Simulation summary

Q: What does BEEF-vdW give for silicon monotelluride (SiTe) in P63mc?
A: The cell volume per atom is 33 A^3/atom.

Task: estimate the DFT (r2SCAN) result for CoAuCu4Sn6 in P-3m1 (at 20 GPa).
Answer: lattice parameter a 3.919 Å, c 14.78 Å, density ρ 10.33 g/cm³, mean distance to the closest neighbouring atom 2.482 Å, shortest center-to-vertex distance in the Cu coordination polyhedron 2.384 Å and largest Cu–ligand distance in the first coordination shell 2.607 Å

Q: What does HSEsol give for Gd2B3C2 in Cmmm?
A: The DOS within ~0.2 eV of EF is 0.221 states/eV per atom, the spin polarization near the Fermi level is 11.36 % and the highest spin moment of any atom is 7.054 μB.

Q: What does r²SCAN+rVV10 give for Fe7Mn in Fm-3m?
A: The formation energy from the elements is 0.1 eV per atom.

Q: What does vdW-DF-C09 give for GaIrTe8V3 in R3m?
A: The total magnetic moment per atom is 0.1 μB/atom.

Task: estimate the hybrid DFT (HSE06) result for AlFe14Si in Cmmm.
Answer: total magnetic moment per atom 2.5 μB/atom

Task: estimate the HSE03 result for C10H6N4O4 in Fmmm (at a pressure of 0.5 GPa).
Answer: theoretical lowest direct bandgap 2.723 eV

Task: estimate the EAM (force field) result for AlPd8 in I4/mmm.
Answer: G_VRH 45.50 GPa, E_VRH 125.4 GPa, elastic stiffness c11 246.4 GPa, elastic stiffness c12 116.0 GPa, elastic stiffness c13 153.4 GPa and elastic stiffness c33 207.6 GPa

Task: estimate the SevenNet-0 (machine-learned potential) result for Br6CdOs in R-3 (remark: without LO-TO splitting).
Answer: highest-frequency Γ mode without LO–TO splitting 196 cm⁻¹

Q: What does rVV10 give for C12H4I4Se2S4 in P-1 (remark: doubtful: the cell isn't fully relaxed)?
A: The cell volume per atom is 18 A^3/atom.

Task: estimate the PET-MAD-S 1.6+D3(BJ) (machine-learned potential) result for InMg2NaSe4 in Ama2.
Answer: K0 41 GPa

Task: estimate the DFT (LDA) result for Ba2Pt3AuSn4 in P-4m2.
Answer: DOS within ~0.2 eV of EF 0.504 states/eV per atom